According to HSE06, a Ge-on-N substitution (Ge_N) in aluminum nitride (charge +2, spin 3/2, about C3v symmetry, nucleus: Al with 4 N at 1.85 to 1.94 Å and 1 Al at 2.61 Å, 4.63 Å from the atom with the most spin, mean of 3 alike) (remark: the sign means little, as η is near 1) has a quadrupole coupling eQVzz/h of ²⁷Al of -7.88 MHz and a field-gradient asymmetry η of 0.93.
According to ωB97X-D3(BJ), gaseous AsO2I⁻ (doublet, anion of: iododioxoarsenic) has a zero-point energy of 0.165 eV.
According to RPBE//rev-vdW-DF2, the reaction Ni(tmeda)Cl2* + SiI3* → Ni(tmeda)Cl* + SiClI3* on Ni-terminated δ-Ni2Si(100) (axes b < a < c) (tmeda: tetramethylethylenediamine) (remark: close to its periodic image, so may depend on the cell's size; only an estimate, as no saddle converged; further bonds break past the saddle) has an activation barrier from the separately adsorbed reactants of 1.55 eV.
At the r2SCAN+rVV10 level, HfCl4 adsorbed on a full inhibitor layer of HCOOH (bound by HCOOH + OH* → CHO2* + H2O; 6.7 per nm²), less one molecule per cell, on amorphous HfO2 with 6.7 OH per nm² (1.19 nm² cell) (remark: not checked against measurements; one patch of a glass that a learned potential made) shows a molecular adsorption energy (negative if bound) of -1.33 eV.
At the HSE06 level, ZrO₂ in the polar orthorhombic Pca2_1 structure with Y replacing 12.5% and Ge replacing 6.25% of the cations, charge-balanced by vacancies on 3.12% of the O sites (relaxed lattice parameters and positions (zero stress), one Zr₂₆Y₄Ge₂O₆₂ SQS, no configurational averaging) (remark: the polar phase is strongly distorted) shows a mean static permittivity (at fixed strain) of 28.4, a static permittivity along the long axis a (at fixed strain) of 21.2, a static permittivity along b (at fixed strain) of 26.6 and a static permittivity along the polar axis c (at fixed strain) of 37.3.
At the transition-state theory on optB88-vdW//r2SCAN+rVV10 level, the reaction O-H* + Ru(tmm)(CO)3 → O-Ru(CO)3(tmm·H)* (Ru(tmm)(CO)3 = tricarbonyl(trimethylenemethane)ruthenium) at a full inhibitor layer of ethanol (bound by EtOH + OH* → C2H5O* + H2O; 4.7 per nm²), less one molecule per cell, on amorphous Ta2O5 with 4.7 OH per nm² (1.27 nm² cell, gas at 10 Pa) (remark: not checked against measurements; one patch of a glass that a learned potential made; the slab has a lower form; with estimated vibrations) shows a Arrhenius activation energy of the reaction from the adsorbed state (250 °C) of 1.15 eV, a log10 of the rate constant of the reaction from the adsorbed state in s⁻¹ (250 °C) of 1.2, a log10 of the reverse rate constant in s⁻¹ (250 °C) of 0.5 and a log10 of the forward rate per site in s⁻¹, ignoring the reverse reaction (250 °C) of -5.5.
According to B2GP-PLYP-D3(BJ)//ωB97X-D3(BJ), the gas-phase dissociative ionization e⁻ + ScH(NHMe)2 → Sc(NHMe)2⁺ + H + 2 e⁻ (remark: not checked against measurements) has a thermochemical threshold energy at 0 K of 8.61 eV.
According to B2GP-PLYP-D3(BJ)//ωB97X-D3(BJ), the gas-phase dissociative electron attachment e⁻ + SbCl2(NHMe) → SbCl(NHMe) + Cl⁻ (remark: not checked against measurements) has a thermochemical threshold energy at 0 K of -0.04 eV.